DFT results

DFT (PBEsol) predicts that Ga4TeS3Se2 (Cm) (remark: doubtful: the cell and its end members may not have kept one structure) has a mixing enthalpy with respect to I41md Ga₂S₂Se and I41md Ga₂Te₂Se of 1.584 meV atom⁻¹.